Simulation summary

LDA predicts that Mg replacing Ag (Mg_Ag) (next to 6 Ag and 6 Pd) in Ag5Pd4 in I4/mmm, #139 (1 in 15) (remark: doubtful) has a N(E) within ~0.4 eV of E_F of 0.534 states/eV per atom.

MS1 predicts that Nb2ZnAl3 in P63/mmc has a N(E) within ~0.4 eV of E_F of 0.373 states/eV per atom.

PBEsol predicts that a neutral Pd vacancy (site 2 of 5) in WPd12In3 in P4/mmm (32-atom cell) has a N(E) within ~0.4 eV of E_F of 0.512 states/eV per atom.

r2SCAN gives Ga replacing Al (Ga_Al) in AlCu2Se4Zn in I-42m, #121 (1 in 4) a N(E) within ~0.4 eV of E_F of 0.496 states/eV per atom.

HSE06 predicts that neutral interstitial C (C_i) in Ga5HfRu in P4/mmm, #123 (28-atom cell) has a N(E) within ~0.4 eV of E_F of 0.287 states/eV per atom.

r2SCAN gives AlPt13Pd2 in Amm2 (close pair) a N(E) within ~0.4 eV of E_F of 1.158 states/eV per atom and a pair interaction energy E_int (negative values indicate attraction) of 0.164 eV.

HSE06 gives C6Hf2Nb3Ti in C2/m, #12 a N(E) within ~0.4 eV of E_F of 0.251 states/eV per atom.

rev-vdW-DF2 predicts that Lu substituting for Y (12-fold site) in Y4O in Pm-3m (1 in 32) has a N(E) within ~0.4 eV of E_F of 1.172 states/eV per atom.

LDA gives Cd replacing Al (Cd_Al) in Ag4AlMg3 in R-3m, #166 (1 in 4) a N(E) within ~0.4 eV of E_F of 0.274 states/eV per atom.

r2SCAN+SOC predicts that Si replacing Ga (Si_Ga) in Ag3Ga2Sc2 in C2/m, #12 (1 in 8) has a N(E) within ~0.4 eV of E_F of 0.497 states/eV per atom.

r2SCAN-L gives LaPo2Y in P4/mmm, #123 a N(E) within ~0.4 eV of E_F of 0.762 states/eV per atom.

PBEsol+SOC gives Mg4Rh7As6 in Im-3m a N(E) within ~0.4 eV of E_F of 0.351 states/eV per atom.